Calculations on ordered Cs2Cd0.5Zn0.5Sn (C2/m) with MACE-MPA-0 (machine-learned potential) (remark: doubtful: it relaxed to a cell whose proportions differ from the given one's by over 8%; without LO-TO splitting) yield a highest-frequency Γ mode without LO–TO splitting of 180 cm^-1.